- Fe [R-3m], (0001) surface, 7.7 Å film: PBEsol average nearest-neighbor distance ⟨d_NN⟩ 2.362 Å, geometric slab thickness excluding atomic radii 5.736 Å, shortest interatomic distance d_min 2.362 Å
- CrTe4Ti2 [C2/m, monoclinic], (110) face, thickness t = 7.2 Å: PBEsol average nearest-neighbor distance ⟨d_NN⟩ 2.643 Å, geometric slab thickness excluding atomic radii 6.546 Å, shortest interatomic distance d_min 2.586 Å
- MoPtRh [I4mm, tetragonal], (110) face, thickness t = 7.7 Å: r²SCAN average nearest-neighbor distance ⟨d_NN⟩ 2.604 Å, geometric slab thickness excluding atomic radii 5.767 Å, shortest interatomic distance d_min 2.546 Å
- MgPb3S5Sn [R3m, rhombohedral], (11-20) face, thickness t = 4.0 Å: r²SCAN average nearest-neighbor distance ⟨d_NN⟩ 2.600 Å, geometric slab thickness excluding atomic radii 2.244 Å, shortest interatomic distance d_min 2.494 Å
- VTlF2 [R-3m], (11-20) surface, 6.5 Å film: r²SCAN average nearest-neighbor distance ⟨d_NN⟩ 2.294 Å, geometric slab thickness excluding atomic radii 4.722 Å, shortest interatomic distance d_min 1.992 Å